| formula | space group | case | functional | remark | result |
|---|---|---|---|---|---|
| AlH(CH3)2* → AlH(CH3)* + CH3* on CH3-precovered (8.6 nm⁻²) Al/Sc-terminated Al3Sc(111) | - | cell cross-section 1.16 nm^2 | harmonic transition-state theory on rev-vdW-DF2 | this method missed its lab check on clean surfaces' barriers | log10 k_fwd (s⁻¹) at 200 °C -6.2; log10 k_fwd (s⁻¹) at 300 °C -3.3; log10 k_fwd (s⁻¹) at 400 °C -1.3; log10(sr) at 300 °C, with sr the reactive sticking coefficient without blocking by the layer -15.5 |
| adsorbate-free Au(111) surface | - | ordered monolayer of the carboxylic acid C12H24O3 (R-COOH → RCOO* + ½ H2, R = 11-hydroxyundecyl), packing density 4.58 molecules/nm², 1 per supercell | rev-vdW-DF2 | this kind of calculation missed its lab check; such changes were mostly too negative; without the herringbone reconstruction | change in work function after coating (Δφ) -0.53 eV |
| amorphous SiO2 with a surface OH density of 4.1 nm⁻² | - | band of the antisymmetric C-H stretch of CH3 bonded to C (2 modes per cell) at the reacting site before the step O-H* + O-Si(nPr)Cl2* → (O)2Si(nPr)Cl* + HCl (earlier: Si(nPr)Cl3 binds at O-H and loses Cl as HCl), supercell cross-section 1.5 nm² | DFT (PBEsol) | such values missed their lab check in r2SCAN+rVV10; one small patch, and a learned potential made the glass | intensity-weighted average harmonic wavenumber 3030 cm⁻¹ |
| bare Rh(111) slab | - | Co atom (bonded to H, 4 C and Co, and to Rh of the surface) of intact adsorbed dicobalt hexacarbonyl tert-butylacetylene, coverage = 1.01/nm2 | r²SCAN ΔSCF on r²SCAN+rVV10 geometries | its lab check passed, but had no case like this; partly dissociated, with a bond stretched by over 18%; its calibration, in a metal, may not carry over; at best metastable, as a reacted form is lower; less sure for a transition metal in a compound | Co 2p3/2 core-level binding energy relative to EF (calibrated against one experimental peak) 778.81 eV |
| reaction Ru(acac)2(CO)2* → Ru(CH3C(O)CHC(CH2)O)(acac)(CO)2* + H* on Ru(10-15) precovered with 8.9 H per nm² | - | 1.69 nm² cell, acac: acetylacetonate | RPBE//rev-vdW-DF2 | the reactant is unbound in this method, so this means little | reaction barrier measured from the adsorbed reactant 1.45 eV |
| wurtzite ZnO | P63mc | Cu on Zn's site next to a vacancy of O, net spin 1 μB at charge 0 and 0 μB at charge -1 | DD-r²SCAN | one charge is never the lowest (negative U) | ΔQ in the one-dimensional configuration coordinate diagram (0/-1) 4.77 amu^½ Å; maximum ionic displacement between the 0 and -1 charge states 0.53 angstrom |
| free-standing Hf0.5Zr0.5O2 slab (parent phase: antipolar orthorhombic Pbca, orientation: (001), cation layers: 6) | - | indexed on a 10.0 × 5.2 × 5.1 Å cell, Hf and Zr in alternate planes, bare, doped with 1 Ti for Hf per 53 Å² cell, dopants in the outermost cation layer | r²SCAN+rVV10 | not checked against measurements; the k-mesh can miss a band edge | IE (dopant-side face) 7.17 eV; ionization energy at the surface far from the dopants 7.07 eV; E_vac − E_CBM at the surface near the dopants 3.78 eV; far-side electron affinity 3.68 eV; calculated band-gap energy (counting any surface states) 3.39 eV |
| BCl3 adsorbed at a fluorinated α-Al2O3(0001) surface carrying 5.1 singly coordinated and 5.1 bridging F atoms per nm² | - | coverage 0.73 per nm², reacted: split into BCl2 (on F) and Cl (on Al), 1 B-Cl bond opened | RPBE-D3//r²SCAN+rVV10 | not checked against measurements; other products may be lower | reactive adsorption energy from the gas (negative if exothermic) -0.57 eV |
| PtAl2 | Fm-3m | fluorite-type structure, in compression along [100], other stresses relaxed | r2SCAN meta-GGA | - | strain energy at 0.8% compressive strain 0.3 meV per atom; strain energy at 2% compressive strain 2.2 meV per atom; strain energy at 4% compressive strain 9.4 meV per atom; strain energy at 6% compressive strain 22.8 meV per atom; strain energy at 8% compressive strain 43.9 meV per atom; strain energy at 10% compressive strain 73.9 meV per atom |
| cubic RuTi | Pm-3m | Mn in solid solution, Δμi ≤ 0 and vacancy E_f ≥ 0 as the only bounds on the rich limits, no limits from other compounds | r2SCAN meta-GGA | this method missed its lab check; this route is in doubt | Q (V_Ru mechanism, equilibrium, Ru-rich, from the most stable site) 8.81 eV; equilibrium activation energy for diffusion by the Ru vacancy mechanism, relative to its most stable site (Ti-rich limit) 5.45 eV |
| tetragonal Al3Ti (titanium trialuminide) | I4/mmm | vacancy–oxygen complex (V_Al–O_i), vacancy on the 4d Al site, in a hole beside the vacant site, D022 structure | r2SCAN meta-GGA | - | relaxation volume in a 256-site supercell 1.9 Å³; separation between the defect atom and its nearest Al neighbour 1.94 angstrom; separation between the O defect and the vacancy center 2.25 angstrom; net atomic charge of the O defect atom from Bader analysis -1.78 e |
| bare GaN(10-10) surface | - | ordered monolayer of the carboxylic acid C12H24O2 (R-COOH → RCOO* + H*, R = undecyl, H* on a surface anion), packing density 2.43 molecules/nm², 2 per supercell | optB88-vdW on rev-vdW-DF2 geometries | this kind of calculation missed its lab check; such changes were mostly too negative | work function shift relative to the uncoated surface, from the vacuum potential step in the absence of band bending -1.05 eV |
| monoclinic ZrO2(010) between TiN(001) electrodes with 5.5 more O per nm² | - | Ti atom (bonded to 1 H at 1.75 Å and 6 N at 2.12 to 2.27 Å; bonded to the added H; 4.3 Å into the electrode from the electrode's outer plane) at interstitial H (3.3 Å into the electrode from the electrode's outer plane) in a stack | r2SCAN meta-GGA | one small model of the interface; a lower structure may be missing | Ti Bader charge (ground state) 1.76 e |
| amorphous In-Ga-Zn oxide (In:Ga:Zn = 1:2:1) | - | O atom (bonded to 2 Ga and 1 Zn at 1.82 to 1.93 Å) (the higher in coupling of 2 such), defect-free, quenched sample 7 | r2SCAN meta-GGA | such values missed their lab check; a learned potential made the glass | C_Q(¹⁷O) 5.43 MHz; asymmetry parameter of the nuclear quadrupole interaction 0.39 |
| monoclinic ZrO2 | P21/c | Mg on Zr's site next to N on O's site, charge 0, spin 1/2, on the O site with 3 Zr at a mean 2.09 Å, about C1 symmetry, nucleus: N with 1 O at 1.37 Å, 2 Zr at 2.24 to 2.26 Å and 1 Mg at 2.39 Å, part of the defect and with the most spin | PBEsol on HSE06 geometries | - | isotropic ¹⁴N hfcc 18.5 MHz; axial part b of the ¹⁴N hyperfine interaction (A∥ = a_iso + 2b) 31.7 MHz; e²Qq/h (¹⁴N) -6.01 MHz; spin density integrated over the atom's Voronoi cell 0.629 electrons |
| Al–Gd co-doped polar o-phase Hf0.5Zr0.5O2 (Pca2_1) with Al on 3.12% and Gd on 3.12% of cation sites, compensated by vacancies on 1.56% of O sites | - | fully relaxed, single Hf15Zr15AlGdO63 SQS | r²SCAN+rVV10 | - | average Born effective charge of Al 3.09 e; average Born effective charge of Hf 5.21 e; average Born effective charge of Zr 5.29 e; average Born effective charge of Gd 4.04 e; average Born effective charge of O -2.61 e |